Calculated properties

Sr₂ZrTiO₆ (space group #87), (100)-oriented surface, film 11.2 angstroms in thickness by DFT-PBE (remark: doubtful: it includes the strain energy of another functional's geometry) -> specific surface energy 0.96 J/m2
AuInSeTe (space group #160), (112̄0)-oriented surface, film 9.1 angstroms in thickness by DFT-PBE -> specific surface energy 0.11 J/m2
Ti4CdAlC2 (space group P-6m2), (11-20) surface, 6.1 Å film by DFT-PBEsol -> specific surface energy 2.44 J/m2
titanium monosilicide (space group #65), (010)-oriented surface, film 8.4 angstroms in thickness by PET-OMat-S (machine-learned potential) -> specific surface energy 1.03 J/m2
NiAl (space group R-3m), (10-10) surface, 6.3 Å film by DFT-r2SCAN (remark: doubtful: it includes the strain energy of another functional's geometry) -> specific surface energy 1.61 J/m2
FeCo2 (space group P-3m1), (0001) surface, 6.2 Å film by DFT-PBE -> specific surface energy 2.17 J/m2
indium (space group #64), (001)-oriented surface, film 7.6 angstroms in thickness by DFT-PBEsol -> specific surface energy 0.34 J/m2; vs experiment: In (I4/mmm): mean surface energy = 0.63 J/m² (generally measured just below the melting point)
PbF2 (space group Fm-3m), (111) surface, 10.4 Å film by DFT (LDA) (remark: doubtful: it includes the strain energy of another functional's geometry) -> specific surface energy 0.34 J/m2
MgScGe₂ (space group #38), (010)-oriented surface, film 4.0 angstroms in thickness by DFT-PBEsol -> specific surface energy 1.27 J/m2
B11 TiCu, (110)-oriented surface, film 6.6 angstroms in thickness by DFT (LDA) (remark: doubtful: it includes the strain energy of another functional's geometry) -> specific surface energy 2.16 J/m2
wurtzite indium nitride (space group #186), (112̄0)-oriented surface, film 5.4 angstroms in thickness by DFT-PBEsol (remark: doubtful: it includes the strain energy of another functional's geometry) -> specific surface energy 1.45 J/m2
Ga3P2As (space group Imm2), (010) surface, 17.8 Å film by revPBE (remark: doubtful: it includes the strain energy of another functional's geometry) -> specific surface energy 0.67 J/m2
Ta₂VC₃ (space group #71), (010)-oriented surface, film 4.4 angstroms in thickness by SevenNet-0 (machine-learned potential) -> specific surface energy 1.21 J/m2
Zn₅S₃Se₂ (space group #160), (112̄0)-oriented surface, film 3.9 angstroms in thickness by DFT-PBE (remark: doubtful: it includes the strain energy of another functional's geometry) -> specific surface energy 0.26 J/m2
barium monosilicide (space group #63), (001)-oriented surface, film 10.2 angstroms in thickness by rSCAN (remark: doubtful: it includes the strain energy of another functional's geometry) -> specific surface energy 0.52 J/m2
α-zirconium (space group #194), (0001)-oriented surface, film 7.8 angstroms in thickness by EAM (force field) -> specific surface energy 1.53 J/m2; vs experiment: Zr (α (hcp), P63/mmc): mean surface energy = 1.9 J/m²
Mg₅Ge (space group #155), (101̄0)-oriented surface, film 9.4 angstroms in thickness by SevenNet-l3i5 (machine-learned potential) -> specific surface energy 0.42 J/m2
tetragonal lanthanum vanadate, (100)-oriented surface, film 7.5 angstroms in thickness by WC -> specific surface energy 0.48 J/m2
hcp cadmium, (101̄1)-oriented surface, film 11.9 angstroms in thickness by PET-MAD-S 1.6 (machine-learned potential) (remark: doubtful: the cells may differ in a second way, such as a distortion that only some of them made, so their differences needn't come from the stated change) -> specific surface energy 0.53 J/m2; vs experiment: Cd (phase not stated): mean surface energy = 0.675 J/m² (563 to 573 K)
CdSiN₂ (space group #160), (112̄0)-oriented surface, film 4.7 angstroms in thickness by WC (remark: doubtful: it includes the strain energy of another functional's geometry) -> specific surface energy 1.03 J/m2
Ca₄ZnO₅ (space group #87), (110)-oriented surface, film 21.1 angstroms in thickness by RPBE (remark: doubtful: it includes the strain energy of another functional's geometry) -> specific surface energy 1.12 J/m2
Na₂PtH₆ (space group #225), (110)-oriented surface, film 7.7 angstroms in thickness by DFT-PBEsol -> specific surface energy 0.29 J/m2
Al₂Ru (space group #225), (111)-oriented surface, film 13.3 angstroms in thickness by DFT-PBE (remark: doubtful: it includes the strain energy of another functional's geometry) -> specific surface energy 1.33 J/m2
LiBeAs (space group #129), (100)-oriented surface, film 11.3 angstroms in thickness by DFT (LDA) (remark: doubtful: it includes the strain energy of another functional's geometry) -> specific surface energy 0.74 J/m2
orthorhombic nickel germanide (space group #62), (001)-oriented surface, film 11.7 angstroms in thickness by DFT-PBE -> specific surface energy 1.39 J/m2
SnGeO₄ (space group #14), (001)-oriented surface, film 7.7 angstroms in thickness by rigid-ion Morse (force field) -> specific surface energy 1.95 J/m2
hexagonal gallium nitride, (101̄0)-oriented surface, film 5.5 angstroms in thickness by DFT (LDA) (remark: doubtful: it includes the strain energy of another functional's geometry) -> specific surface energy 1.77 J/m2
Ni₂GeSi (space group #4), (100)-oriented surface, film 9.3 angstroms in thickness by PW91 (remark: doubtful: it includes the strain energy of another functional's geometry) -> specific surface energy 0.64 J/m2
Mn2RuPtP2 (space group Pmn21), (100) surface, 3.6 Å film by DFT-PBEsol -> specific surface energy 1.91 J/m2
Fe₂PtNi₉ (space group #164), (0001)-oriented surface, film 6.2 angstroms in thickness by EAM (force field) -> specific surface energy 1.72 J/m2
ZrTiC₂ (space group #166), (112̄0)-oriented surface, film 6.4 angstroms in thickness by DFT-r2SCAN (remark: doubtful: it includes the strain energy of another functional's geometry) -> specific surface energy 3.33 J/m2
ZrCuSiAs (space group #129), (100)-oriented surface, film 7.3 angstroms in thickness by WC (remark: doubtful: it includes the strain energy of another functional's geometry) -> specific surface energy 1.76 J/m2